{"formula": "Sc2HfO5", "sg": "C2/c", "case": "temperature: 300", "xc": "r²SCAN", "κL,c(300 K) from DFT (r2SCAN) + phonon BTE [W m⁻¹ K⁻¹]": 9.52}
{"formula": "AgGaGe2P4", "sg": "I-4", "case": "temperature: 300, grain: 50", "xc": "r²SCAN", "κL,c(300 K) from DFT (r2SCAN) + phonon BTE [W m⁻¹ K⁻¹]": 16.97, "r2SCAN lattice thermal conductivity for 50 nm grains normalized to the bulk value at 300 K [%]": 27}